{"formula": "Si(100)-(2×1), with one OH and one H on each dimer, and every OH on the same side of the row, then modified (OH replaced by Cl: 0.8 per nm²)", "case": "recoil ejection of Cl from the surface, kick along the outward normal to the Cl atom, which has 1 Cl-Si bond to the surface and lies 0.14 Å below the highest atom, 1.18 nm² cell at 0 K", "xc": "r²SCAN+rVV10 on r²SCAN geometries", "remark": "the same calculation in r2SCAN missed its lab check on differences between elements' cohesive energies", "ΔE for removal of neutral Cl to infinity (all atoms frozen) [eV]": 4.25}